Calculated properties

Compound  Theory  E_bind(NF₃) [kJ/mol]  Volumetric mass density [g/cm3]  Largest pore cavity diameter d_LCD [Å]  D_f [Å]
Mg₂(acetylenedicarboxylate)₂(dabco)  r²SCAN-D4  20.1  0.768  6.83  5.8
Mg2(difluoroterephthalate)(difluoroterephthalate)(tetrazine) at +1% strain  Ours   (PBE-D3)  14.5  0.744  9.05  7.4